First-principles data

rhombohedral Sc$_{3}$MnNi$_{6}$Cu$_{6}$ in R3, rhombohedral by r2SCAN => net spin moment 0.3 μB/atom
orthorhombic Fe$_{2}$CoPtB$_{2}$ in Fmm2, orthorhombic, (110) face, thickness t = 5.5 Å by PBEsol => net spin moment 0.9 μB/atom
monoclinic CrPS$_{3}$Te in C2/m, monoclinic, 2D sheet, 1 monolayer by r2SCAN+rVV10 => net spin moment 0.5 μB/atom
FeIr2Rh in I4/mmm, (100) surface, 7.6 Å film by HSE03 => net spin moment 1.2 μB/atom